Computed values

the reaction Mo(PhMe)2(g) + 7 N2H4(g) → Mo(s) + 14 HCN(g) + 15 H2(g) was studied in RPBE//rev-vdW-DF2 (remark: this method missed its lab check, putting depositions too far uphill), where its ΔE_elec of reaction equals 13.51 eV, its ΔrG at 200 °C, pi = 1 bar for every gas equals -5.00 eV, its ΔrG at 300 °C, pi = 1 bar for every gas equals -7.98 eV and its ΔrG at 400 °C, pi = 1 bar for every gas equals -11.01 eV.
Within r2SCAN+rVV10//rev-vdW-DF2, the reaction Ru(CH2CHCHCH2)(PhEt)(g) + 11/3 O3(g) → Ru(s) + PhEt(g) + 4 CO2(g) + 3 H2O(g) (PhEt: ethylbenzene) (remark: this method missed its lab check, putting depositions too far uphill) is found to have a ΔE_elec of reaction of -30.68 eV, a ΔrG at 200 °C, pi = 1 bar for every gas of -32.83 eV, a ΔrG at 300 °C, pi = 1 bar for every gas of -33.31 eV and a ΔrG at 400 °C, pi = 1 bar for every gas of -33.79 eV.
Within optB88-vdW//rev-vdW-DF2, the reaction Rh(acac)(CO)2(g) + 3 N2H4(g) → Rh(s) + 4 CO(g) + 7/2 H2(g) + 3 N2(g) + 3 CH4(g) (acac: acetylacetonate) (remark: this method missed its lab check, putting depositions too far uphill) is found to have a ΔE_elec of reaction of 0.17 eV, a ΔrG at 200 °C, pi = 1 bar for every gas of -7.45 eV, a ΔrG at 300 °C, pi = 1 bar for every gas of -8.74 eV and a ΔrG at 400 °C, pi = 1 bar for every gas of -10.03 eV.
Within RPBE//rev-vdW-DF2, the reaction IrCl(CO)3(g) + 1/4 Si2H6(g) → Ir(s) + 1/2 SiCl2(g) + 3 CO(g) + 3/4 H2(g) (remark: this method missed its lab check, putting depositions too far uphill) is found to have a ΔE_elec of reaction of 1.96 eV, a ΔrG at 200 °C, pi = 1 bar for every gas of -0.14 eV, a ΔrG at 300 °C, pi = 1 bar for every gas of -0.54 eV and a ΔrG at 400 °C, pi = 1 bar for every gas of -0.93 eV.